Compound & Symmetry & System & Theory & Remark & Enthalpy referenced to the 2H polymorph with trigonal prismatic coordination [meV per atom] \\
\hline
trigonal niobium(IV) sulfide & P-3m1 & external pressure of 8 GPa & SCAN & doubtful: it includes the strain energy of another functional's geometry & 21.09 \\
1T-WS2 & P-3m1 & at 1 GPa & PBEsol & doubtful: it includes the strain energy of another functional's geometry & 297.4 \\